Computed values

InAuCa (Pnma) by LDA -> N(E) within ~0.4 eV of E_F 0.469 states/eV per atom
Sn₄Pt₄Ba₃ (I-42m) by vdW-DF -> N(E) within ~0.4 eV of E_F 0.627 states/eV per atom
TiTa₃Mg₄N₈ (R-3m) by HSE06 -> N(E) within ~0.4 eV of E_F 0.212 states/eV per atom
Pt₃Ir₄Fe₂ (C2/m) by PBEsol+SOC (remark: not the ground state) -> N(E) within ~0.4 eV of E_F 1.101 states/eV per atom, largest local spin magnetic moment μ_spin 2.628 Bohr magnetons, largest orbital moment magnitude on any atom 0.101 Bohr magnetons
BiCu₂Pd₉ (P4/mmm), substitutional Ni on the Pd site (site 2 of 4), 1 out of 18 by PBEsol -> N(E) within ~0.4 eV of E_F 0.876 states/eV per atom, spin polarization ratio near the Fermi energy -10.15 %, cell spin magnetic moment 1.613 Bohr magnetons, largest local spin magnetic moment μ_spin 0.727 Bohr magnetons
TiSi₂ (P3₂12), substitutional Al on the Ti site, 1 out of 9 by r2SCAN (remark: doubtful: the average over energy may be far from the value at the Fermi level itself, and can even change the other way) -> N(E) within ~0.4 eV of E_F 0.372 states/eV per atom
Nb5S2 (I4/mmm), neutral Nb vacancy (4-fold site), 35-atom cell by GFN1-xTB (tight binding) -> N(E) within ~0.4 eV of E_F 1.725 states/eV per atom
ZrRh2Cu (P4/mmm), Pt substituting for Cu, 1 in 8 by HSE06 (remark: doubtful) -> N(E) within ~0.4 eV of E_F 0.538 states/eV per atom
Pt6CuSb (P4/mmm), Co substituting for Pt (next to 4 Cu and 8 Pt), 1 in 24 by r2SCAN -> N(E) within ~0.4 eV of E_F 0.653 states/eV per atom, spin polarization ratio near the Fermi energy -1.93 %, largest local spin magnetic moment μ_spin 2.324 Bohr magnetons
Ga₂Ta₅C₃ (R-3m), substitutional Si on the Ga site, 1 out of 8 by r²SCAN+SOC -> N(E) within ~0.4 eV of E_F 0.276 states/eV per atom
W₂Ti (Fd-3m), substitutional vanadium on the Ti site, 1 out of 8 by r2SCAN -> N(E) within ~0.4 eV of E_F 0.483 states/eV per atom
Al₄CuRu₃ (P4/mmm) by SCAN+rVV10 -> N(E) within ~0.4 eV of E_F 0.382 states/eV per atom